First-principles data

Zn2SSe (space group P1, No. 1), cadmium incorporated on the zinc sublattice (Cd_Zn) (site 3 of 8), 1-in-16 replacement | r2SCAN | unit-cell parameter a 3.927 Å | lattice constant b 7.538 Å | unit-cell edge length c 12.22 Å | ⟨d⟩ from the doped site to its 4 NNs 2.543 Å
LaMnRuP2 (space group I-4m2), (100) surface, 8.0 Å film | PBEsol | N(E) within ~0.2 eV of EF 0.715 states/eV per atom | degree of spin polarisation around EF -13.81 % | largest atomic spin magnetic moment 2.387 μ_B
MgScHf (space group P4/nmm, No. 129) | r²SCAN+SOC (remark: doubtful: it includes the strain energy of another functional's geometry) | heat of formation -0.03 eV atom⁻¹
SrHOBr (11-20) (space group P63mc, No. 186), d_slab = 10.4 Å | WC | ionisation energy 6.09 eV
Hf2TaC2N (11-20) (space group P3m1, No. 156), d_slab = 9.6 Å | LDA (VWN) (remark: doubtful: it includes the strain energy of another functional's geometry) | γ_surf 3.55 J/m²
Sc6BiO12 (space group R-3), (10-11) surface, 11.9 Å film | r²SCAN+D3(BJ)-ATM | WF 6.70 eV
Na3SeH (space group Pm-3m, No. 221) | HSE06 | theoretical band-gap energy 3.82 eV
BaSbAsO6 (space group P312) | HSE06 | atomic volume 14.6 Å³/atom
Sb5Se8 (001) (space group F-43m, No. 216), d_slab = 5.8 Å | HSEsol | theoretical band-gap energy 0.00 eV
Mg2CdZnO4 (space group P4/mmm, No. 123), neutral oxygen vacancy (V_O) (next to 4 Cd and 2 Zn), 32 atoms/cell | r2SCAN | average displacement of first-nearest-neighbor atoms away from the defect site -0.086 Å | displacement d_max of the most displaced host atom 0.155 Å
HP2-SiS2, cobalt incorporated on the silicon sublattice (Co_Si) (site 3 of 3), 1-in-12 replacement | PBEsol | theoretical HOMO-LUMO gap 0.454 eV
Au8Zn2Sn (space group C2/m, No. 12) | HSE06 | theoretical band-gap energy 0.00 eV
Ba4Rh2AuZn (11-20) (space group P-6m2, No. 187), d_slab = 4.5 Å | HSE06 | WF 2.49 eV
Ga2S5 (space group C2/m, No. 12) | HSE06+D3(BJ) | theoretical band-gap energy 2.16 eV
PdAu3Cu2In3 (10-10) (space group P-62m, No. 189), d_slab = 6.6 Å | BLYP (remark: doubtful: it includes the strain energy of another functional's geometry) | γ_surf 0.44 J/m²
MgCd6HgTe8 (space group P1, No. 1), neutral tellurium vacancy (V_Te) (site 7 of 8), relative to the pure elements, supercell of 32 atoms | optB86b-vdW (remark: doubtful: it includes the strain energy of another functional's geometry) | formation enthalpy 2.44 eV